1. Mn(NH3)2F2 [C2/m]: r2SCAN+U+rVV10 per-atom electron population of the occupied F(2p) states 5.7, occupied F 2p band center relative to the valence band maximum -4.54 eV
2. C6H8Cl2N4O8 [P2_1/c]: r2SCAN+rVV10 density of states effective mass for electrons 13 m₀, electron effective density of states (Nc) at 300 K 1.2e+21 per cm³, spacing of the two lowest CBs 0.00 eV, hole effective mass 9.6 m₀, DOS effective mass m*_DOS (holes) 14 m₀, valence band effective density of states N_v at 300 K 1.3e+21 per cm³